Calculated properties

crystal  system  functional  remark  result
Cr + Ir system (two neutral atoms in free space)  lowest state identified, spin-unrestricted SCF  scalar-relativistic r2SCAN  -  net number of unpaired spins (0.7 Å apart) 3; net number of unpaired spins (0.8 Å apart) 3; net number of unpaired spins (0.9 Å apart) 3; net number of unpaired spins (1 Å apart) 3; net number of unpaired spins (1.1 Å apart) 3; net number of unpaired spins (1.2 Å apart) 3
Sr + Hg system (two neutral atoms in free space)  lowest state identified, spin-unrestricted SCF  scalar-relativistic r2SCAN  -  net number of unpaired spins (2.4 Å apart) 2; net number of unpaired spins (2.6 Å apart) 0.00; net number of unpaired spins (2.8 Å apart) 0.00; net number of unpaired spins (3 Å apart) 0.00; net number of unpaired spins (3.25 Å apart) 0.00; net number of unpaired spins (3.5 Å apart) 0.00
an isolated pair of neutral C and Na atoms  lowest electronic state found, spin-unrestricted  scalar-relativistic Hartree-Fock  unlike r2SCAN's  net number of unpaired spins (0.8 Å apart) 3; net number of unpaired spins (0.9 Å apart) 3; net number of unpaired spins (1 Å apart) 3
an isolated pair of neutral As and Tc atoms  lowest electronic state found, spin-unrestricted  scalar-relativistic r2SCAN  -  net number of unpaired spins (0.8 Å apart) 0.00; net number of unpaired spins (0.9 Å apart) 0.00; net number of unpaired spins (1 Å apart) 0.00; net number of unpaired spins (1.1 Å apart) 0.00; net number of unpaired spins (1.3 Å apart) 2; net number of unpaired spins (1.4 Å apart) 2
Mo + Tc system (two neutral atoms in free space)  lowest state identified, spin-unrestricted SCF  scalar-relativistic ωB97M-V  unlike r2SCAN's  net number of unpaired spins (0.3 Å apart) 1; net number of unpaired spins (0.45 Å apart) 1; net number of unpaired spins (0.5 Å apart) 1
Ca + Cd system (two neutral atoms in free space)  lowest state identified, spin-unrestricted SCF  scalar-relativistic r2SCAN  -  net number of unpaired spins (2 Å apart) 2; net number of unpaired spins (2.2 Å apart) 2; net number of unpaired spins (2.4 Å apart) 2; net number of unpaired spins (2.6 Å apart) 0.00; net number of unpaired spins (2.8 Å apart) 0.00; net number of unpaired spins (3 Å apart) 0.00
Ag + Sb system (two neutral atoms in free space)  lowest state identified, spin-unrestricted SCF  scalar-relativistic r2SCAN  -  net number of unpaired spins (0.35 Å apart) 2; net number of unpaired spins (0.4 Å apart) 2; net number of unpaired spins (0.45 Å apart) 2; net number of unpaired spins (0.6 Å apart) 0.00; net number of unpaired spins (0.7 Å apart) 0.00; net number of unpaired spins (0.8 Å apart) 0.00
K + Ta system (two neutral atoms in free space)  lowest state identified, spin-unrestricted SCF  scalar-relativistic r2SCAN  -  net number of unpaired spins (0.7 Å apart) 2; net number of unpaired spins (0.8 Å apart) 2; net number of unpaired spins (0.9 Å apart) 2; net number of unpaired spins (1 Å apart) 0.00; net number of unpaired spins (1.1 Å apart) 0.00; net number of unpaired spins (1.2 Å apart) 4
Al + Cl system (two neutral atoms in free space)  lowest state identified, spin-unrestricted SCF  scalar-relativistic r2SCAN  -  net number of unpaired spins (0.4 Å apart) 2; net number of unpaired spins (0.45 Å apart) 2; net number of unpaired spins (0.5 Å apart) 2; net number of unpaired spins (0.6 Å apart) 2; net number of unpaired spins (0.7 Å apart) 0.00; net number of unpaired spins (0.8 Å apart) 0.00
an isolated pair of neutral Si and Ag atoms  lowest electronic state found, spin-unrestricted  scalar-relativistic r2SCAN  -  net number of unpaired spins (1.2 Å apart) 3; net number of unpaired spins (1.3 Å apart) 3; net number of unpaired spins (1.4 Å apart) 3; net number of unpaired spins (1.5 Å apart) 3; net number of unpaired spins (1.6 Å apart) 1; net number of unpaired spins (1.8 Å apart) 1
Li + Cs system (two neutral atoms in free space)  lowest state identified, spin-unrestricted SCF  scalar-relativistic CCSD(T)  unlike r2SCAN's  net number of unpaired spins (0.125 Å apart) 0.00; net number of unpaired spins (0.15 Å apart) 0.00; net number of unpaired spins (0.35 Å apart) 0.00; net number of unpaired spins (0.4 Å apart) 0.00; net number of unpaired spins (0.8 Å apart) 0.00; net number of unpaired spins (0.9 Å apart) 0.00
B + Ne system (two neutral atoms in free space)  lowest state identified, spin-unrestricted SCF  scalar-relativistic r2SCAN  -  net number of unpaired spins (0.6 Å apart) 1; net number of unpaired spins (0.7 Å apart) 1; net number of unpaired spins (0.8 Å apart) 1; net number of unpaired spins (0.9 Å apart) 1; net number of unpaired spins (1 Å apart) 1; net number of unpaired spins (1.1 Å apart) 1